First-principles data

At the harmonic transition-state theory on RPBE//rev-vdW-DF2 level, the elementary step MoO₂Br₂* → MoOBr₂* + O* on O-covered Mo(110) with 6.2 preadsorbed O atoms per nm² (simulation cell of 1.12 nm² in the surface plane) (remark: the layer rearranges into a higher form than its reference, and a lower one may exist; it may split as it lands; may be too fast, as any rise to the separated fragments isn't counted) shows a log10 of the forward rate constant in s⁻¹ at 200 °C of 7.9, a log10 of the forward rate constant in s⁻¹ at 300 °C of 8.8 and a log10 of the forward rate constant in s⁻¹ at 400 °C of 9.3.
At the harmonic transition-state theory on optB88-vdW//rev-vdW-DF2 level, the surface reaction CHC_ads → CH_ads + C_ads over W(110) (remark: the same calculation in rev-vdW-DF2 missed its lab check on barriers) shows a log10 of the forward rate constant in s⁻¹ at 200 °C of -0.5, a log10 of the forward rate constant in s⁻¹ at 300 °C of 1.9, a log10 of the forward rate constant in s⁻¹ at 400 °C of 3.6 and a log10 of the reverse rate constant in s⁻¹ at 300 °C, per site at unit coverages of 0.7.
At the harmonic transition-state theory on rev-vdW-DF2 level, the loss of one H atom from adsorbed CH₃C(CH₂)O to the Ru(0001) surface, leaving CH₃C(CH)O* and H* (remark: this method missed its lab check on barriers) shows a log10 of the forward rate constant in s⁻¹ at 200 °C of 11.4, a log10 of the forward rate constant in s⁻¹ at 300 °C of 11.8, a log10 of the forward rate constant in s⁻¹ at 400 °C of 12.1 and a log10 of the reverse rate constant in s⁻¹ at 300 °C, per site at unit coverages of 7.2.
According to harmonic transition-state theory on rev-vdW-DF2, SiF₄* → SiF₃* + F* on Ru/Si-terminated RuSi(110) with the CsCl structure (remark: this method missed its lab check on barriers; DFT didn't follow the whole path) has a log10 of the forward rate constant in s⁻¹ at 200 °C of 2.7, a log10 of the forward rate constant in s⁻¹ at 300 °C of 4.3, a log10 of the forward rate constant in s⁻¹ at 400 °C of 5.4, a log10 of the reverse rate constant in s⁻¹ at 300 °C, per site at unit coverages of 2.0 and a log10 of the reactive uptake coefficient per gas-surface collision at T = 300 °C of -9.0.
At the harmonic transition-state theory on rev-vdW-DF2 level, the reaction AlHF2* → AlF2* + H* on Ir(111) (remark: this method missed its lab check on barriers; a bond is so stretched that an adsorbate may be little more than its pieces; no saddle was found on the path) shows a log10 of the forward rate constant in s⁻¹ at 200 °C of 12.0, a log10 of the forward rate constant in s⁻¹ at 300 °C of 12.3 and a log10 of the forward rate constant in s⁻¹ at 400 °C of 12.6.
At the harmonic transition-state theory on rev-vdW-DF2 level, the reaction Cu(CH3C(O)CHC(CH2)O)(acac)* → Cu(acac)* + CH3C(O)CHC(CH2)O* on Cu(111) (acac: acetylacetonate) (remark: this method missed its lab check on barriers) shows a log10 of the forward rate constant in s⁻¹ at 200 °C of 7.1, a log10 of the forward rate constant in s⁻¹ at 300 °C of 8.0, a log10 of the forward rate constant in s⁻¹ at 400 °C of 8.6 and a log10 of the reverse rate constant in s⁻¹ at 300 °C, per site at unit coverages of 10.4.
According to harmonic transition-state theory on r²SCAN+rVV10//rev-vdW-DF2, the reaction Mo(CH3C(CH2)(CH3)N)((CH3)3CN)(N(CH3)2)2* → Mo((CH3)3CN)(N(CH3)2)2* + CH3C(CH2)(CH3)N* on Si-terminated Mo3Si(110) (remark: the same calculation in rev-vdW-DF2 missed its lab check on barriers) has a log10 of the forward rate constant in s⁻¹ at 200 °C of -1.8, a log10 of the forward rate constant in s⁻¹ at 300 °C of 0.9, a log10 of the forward rate constant in s⁻¹ at 400 °C of 2.8 and a log10 of the reverse rate constant in s⁻¹ at 300 °C, per site at unit coverages of -3.2.
At the harmonic transition-state theory on rev-vdW-DF2 level, the surface reaction AlH(CH₃)₂Br* + TaBr₄* ⟶ Ta(CH₃)Br₄* + AlH(CH₃)Br* on the Al-terminated Al₃Ta(110) slab (remark: this method missed its lab check on barriers; a lower path, on which other bonds change too, may exist; only an estimate, as no saddle converged) shows a log10 of the forward rate constant in site⁻¹ s⁻¹ at 200 °C and unit coverages of -10.3, a log10 of the forward rate constant in site⁻¹ s⁻¹ at 300 °C and unit coverages of -6.5, a log10 of the forward rate constant in site⁻¹ s⁻¹ at 400 °C and unit coverages of -3.9 and a log10 of the reverse rate constant in s⁻¹ at 300 °C, per site at unit coverages of -0.6.
According to harmonic transition-state theory on r²SCAN+rVV10//rev-vdW-DF2, the loss of one F atom from adsorbed AlCl₂F to the Al/Ir-terminated IrAl(110) surface, leaving AlCl₂* and F* (remark: the same calculation in rev-vdW-DF2 missed its lab check on barriers; the saddle is mainly another motion than the bond's breaking) has a log10 of the forward rate constant in s⁻¹ at 200 °C of 0.7, a log10 of the forward rate constant in s⁻¹ at 300 °C of 2.9, a log10 of the forward rate constant in s⁻¹ at 400 °C of 4.4, a log10 of the reverse rate constant in s⁻¹ at 300 °C, per site at unit coverages of 10.0 and a log10 of the reactive uptake coefficient per gas-surface collision at T = 300 °C of 0.0.
According to harmonic transition-state theory on rev-vdW-DF2, the loss of one F atom from adsorbed BF₃ to the Rh(111) surface, leaving BF₂* and F* (remark: this method missed its lab check on barriers) has a log10 of the forward rate constant in s⁻¹ at 200 °C of 0.8, a log10 of the forward rate constant in s⁻¹ at 300 °C of 2.7, a log10 of the forward rate constant in s⁻¹ at 400 °C of 4.0, a log10 of the reverse rate constant in s⁻¹ at 300 °C, per site at unit coverages of 11.2 and a log10 of the reactive uptake coefficient per gas-surface collision at T = 300 °C of -10.3.
At the harmonic transition-state theory on r²SCAN+rVV10//rev-vdW-DF2 level, the reaction MoO2Br2* → MoOBr2* + O* on Si-terminated tetragonal MoSi2(112) (remark: the same calculation in rev-vdW-DF2 missed its lab check on barriers) shows a log10 of the forward rate constant in s⁻¹ at 200 °C of 12.6, a log10 of the forward rate constant in s⁻¹ at 300 °C of 12.6, a log10 of the forward rate constant in s⁻¹ at 400 °C of 12.6, a log10 of the reverse rate constant in s⁻¹ at 300 °C, per site at unit coverages of 5.6 and a log10 of the reactive uptake coefficient per gas-surface collision at T = 300 °C of 0.0.
At the harmonic transition-state theory on rev-vdW-DF2 level, AlH₂I(a) → AlHI(a) + H(a) on the Al-terminated (001) face of θ-CuAl₂ (remark: this method missed its lab check on barriers) shows a log10 of the forward rate constant in s⁻¹ at 200 °C of 8.6, a log10 of the forward rate constant in s⁻¹ at 300 °C of 9.4, a log10 of the forward rate constant in s⁻¹ at 400 °C of 10.0, a log10 of the reverse rate constant in s⁻¹ at 300 °C, per site at unit coverages of 10.3 and a log10 of the reactive uptake coefficient per gas-surface collision at T = 300 °C of 0.0.